Simulation summary

PtTi2Ba4O10 in Cmce, #64, vanadium on the Ti site, 1 out of 4; GGA-PBE; unit-cell parameter a: 5.821 angstrom; unit-cell parameter b: 13.43 angstrom; c: 13.27 angstrom; average of the 5 shortest interatomic distances from the doping site: 1.922 angstrom; relative variation of the volume per atom: -0.423 %
AlGa2InO6 in R3, #146, Hg on the In site (HgIn), 1 out of 4; MACE-MPA-0 (machine-learned potential); ΔE_sub: 4.05 eV
Pt2S2SeTe in P3m1, #156, freestanding sheet, layer count 3; GGA-PBE; electronic density of states near the Fermi level (within about 0.2 eV): 0.183 states/eV per atom
(11-20) wurtzite ZnTe surface in P6_3mc, #186, 10.7 Å thick film; AM05; electron affinity: 3.06 eV; vs expt.: ZnTe (zincblende, F-43m): electron affinity 3.53 eV (300 K)
3R-WS2, freestanding sheet, layer count 3; rev-vdW-DF2 (remark: doubtful); electron affinity: 4.04 eV
Ge2Sb2Se3S2 in Cm; GGA-PBE (remark: doubtful: it includes the strain energy of another functional's geometry); formation energy from the elements: -0.20 eV per atom
CdO in Fm-3m, neutral Cd vacancy, 32-atom cell, O-rich; r2SCAN meta-GGA; defect formation enthalpy ΔHf: 2.07 eV
SnPtSe4 in Imma, Fe substituting for Pt, 1 in 4; r2SCAN meta-GGA (remark: doubtful); ΔE_sub: 1.23 eV
In4GaSb5 in Cm, (010) surface, 9.3 Å film; GGA-PBE; theoretical band-gap energy: 0.67 eV; vs expt.: bulk Ga0.2In0.8Sb (alloy, F-43m): band gap 0.23 eV (polycrystal, 300 K, electrical and optical)
Hf3CN2 in Immm, (001) surface, 4.8 Å film; GGA-PBEsol; work function: 2.99 eV
(110) Mo4Ti3 surface in C2/m, #12, 8.5 Å thick film; GGA-PBE; electronic density of states near the Fermi level (within about 0.2 eV): 1.284 states/eV per atom
stishovite (SiO2) in P42/mnm, neutral Si vacancy, 48-atom cell; GGA-PBEsol; avg. 1NN radial relaxation around the defect (+ outward, − inward): 0.117 angstrom; largest displacement magnitude among host-lattice atoms: 0.147 angstrom
PtPBr in P3m1, Ge substituting for P, 1 in 9; r²SCAN+D3(BJ); unit-cell parameter a: 3.521 angstrom; c: 5.963 angstrom; average of the 3 shortest interatomic distances from the doping site: 2.524 angstrom; relative variation of the volume per atom: -2.245 %
(10-10) Al6CuPt2 surface in P-3m1, #164, 3.6 Å thick film; GGA-PBEsol; work function: 4.28 eV
(110) TaAgS3 surface in Cmcm, #63, 6.5 Å thick film; r2SCAN meta-GGA; IP: 5.62 eV
(11-20) wurtzite MgO surface, 5.0 Å thick film; HSE06@PBE; theoretical band-gap energy: 4.37 eV; vs expt.: bulk MgO (Fm-3m): band gap 8.0 eV (probably optical gap)
YSc3In4O12 in R3; SevenNet-0 (machine-learned potential); volume: 13.0 Å³/atom
BiSbSeTe2 in C2/m, #12; PBE+D3(BJ); formation energy from the elements: -0.25 eV per atom
NbScB2 in Pmn2_1, #31; MACE-MPA-0 (machine-learned potential); volume: 12.1 Å³/atom
(010) GaIn2P2As surface in Imm2, #44, 18.4 Å thick film; DFT-LDA (remark: doubtful: it includes the strain energy of another functional's geometry); E_surf: 0.81 J m⁻²
Ga3PAsSb in P3m1, #156, neutral Sb-on-As antisite defect (SbAs), 24-atom simulation cell; GGA-PBE; electronic density of states near the Fermi level (within about 0.4 eV): 0.037 states/eV per atom
Bi3SbTe6, Sn substituting for Bi (site 2 of 3) in a sheet, 1 in 6; HSE06 hybrid DFT (remark: doubtful); work function: 5.16 eV
(11-20) Hf3N2 surface in R3m, #160, 4.8 Å thick film; GGA-PBE; E_surf: 2.21 J m⁻²
demicheleite-(Cl) (BiSCl); DFT-LDA; theoretical band-gap energy: 1.62 eV; vs expt.: band gap 1.89 eV (SbSI type)